DFT results

Compound  System  Theory  Remark  Quadrupole coupling C_Q of ⁶⁷Zn [MHz]
InGaZnO₄ (amorphous, quench rate = 3 K/ps)  Zn atom (bonded to 4 O; 2.54 Å from the defect) at interstitial H (charge +1; as a hydroxyl; nearest metals Zn at 2.5 Å, In at 2.6 Å, Ga at 2.9 Å, Zn at 2.9 Å and Zn at 3.1 Å)  HSE06 on r2SCAN geometries  such values missed their lab check; a learned potential made the glass; includes a lasting rearrangement of the glass  27.6
amorphous In-Zn oxide (In:Zn = 1:3)  Zn atom (bonded to 4 O at 1.96 to 2.02 Å), defect-free, quenched sample 4  LAK on r2SCAN geometries  such values missed their lab check; a learned potential made the glass  11.9
amorphous InZnO_x (In/Zn = 1/1)  Zn atom (bonded to 4 O; 2.69 Å from the defect) at interstitial H (charge -1; as a hydroxyl; nearest metals In at 2.6 Å, Zn at 2.6 Å, In at 2.6 Å, Zn at 2.7 Å and In at 2.9 Å)  LAK on r2SCAN geometries  such values missed their lab check; a learned potential made the glass; it may ionize in a larger cell; metals trap two of the electrons, and in HSE06 such forms are almost never as stable as charge +1  24.3